Simulation summary

rev-vdW-DF2 predicts that layer of H adatoms on the Si-terminated (110) surface of Mo5Si3 (1.01 nm² cell) has a work function Φ at 13.9 nm⁻² of 4.77 eV, a q_Bader per adsorbate (average, 13.9 nm⁻²) of -0.40 e, a work function Φ at 15.9 nm⁻² of 4.65 eV, a q_Bader per adsorbate (average, 15.9 nm⁻²) of -0.42 e, a work function Φ at 19.9 nm⁻² of 4.67 eV and a q_Bader per adsorbate (average, 19.9 nm⁻²) of -0.39 e.

rev-vdW-DF2 gives an ordered monolayer of the alkyne C14H26 (R-C≡CH → RCC* + ½ H2, R = dodecyl) on bare Co(0001) substrate (4.76 molecules per nm², 1 per cell) (remark: this kind of calculation missed its lab check) an adlayer thickness from the outermost atom of the uncoated surface to that of the adsorbates, disregarding hydrogen of 14.4 Å.

TASK gives B19 MoIr (Pmma) (remark: not checked against measurements) a ballistic-limit conductance per cross-sectional area, current crossing the (111) plane of 1.15 ×10¹⁵ S/m² and a mean ballistic G/A, averaged over all planes of 1.11 ×10¹⁵ S/m².

r2SCAN+rVV10 predicts that SiPh(OMe)3 adsorbed on dried amorphous SiO2, with strained, exposed Si and 1.4 free OH per nm² (coverage 0.69 per nm², intact) (remark: this method missed its lab check; one small patch, and a learned potential made the glass; the surface is metastable, as it has a lower form; at best metastable, as a reacted form is lower in r2SCAN+rVV10) has an adsorption energy, defined as E(adsorbate/surface) − E(surface) − E(free adsorbate) of -1.79 eV.